First-principles data

compound  system  functional  remark  result
gaseous Ga2(C5H10N)2(Me)4 in the saturated vapor over solid Ga2(C5H10N)2(Me)4 (C5H10N has SMILES [NH-]C1CCCC1)  molecular crystal, space group P21, hypothetical packing copied from the Al analogue  rev-vdW-DF2  this method missed its lab check on differences between like compounds; melting and decomposition are ignored; this method overstates metal-organics' vapor pressures, on average over tenfold; this functional's sublimation energies depend on the pseudopotentials  vapor mole fraction yi at P_sat = 1 Torr 1
a-In-Zn-O (cation ratio In:Zn = 1:5)  O atom (bonded to 4 Zn; 3.97 Å from the defect) at interstitial H (charge +1; as a hydroxyl; nearest metals Zn at 2.3 Å, Zn at 2.4 Å, Zn at 2.5 Å, Zn at 2.5 Å and Zn at 2.8 Å)  LAK on r2SCAN geometries  such values missed their lab check; a learned potential made the glass  C_Q(¹⁷O) -2.99 MHz
(0001) surface of AlN, three quarters of its topmost aluminum atoms capped by NH2 and the remainder by NH3, following adsorption of 6.0 HCl per square nanometer  A = 1.00 nm² per surface cell  r2SCAN+rVV10  from a provisional projection; the polar slab has an unscreened field  average H–N ICOHP of added H bonded to 1 N -8.62 eV; mean ICOBI per H–N bond, added H with 1 N neighbours 0.80
regular As-As bond + F, near the Al2O3/GaAs(001) interface, As-terminated  1.0 Å below the upper Al2O3/As-terminated GaAs(001) interface (interface 1), in the GaAs  r²SCAN  one site in one model; one charge is only metastable; the passivant doesn't stay bonded at the defect; the defect moves or rebonds away from this site; the same calculation in HSE06 missed its lab check  Et − Ev (+1/0), GaAs -0.81 eV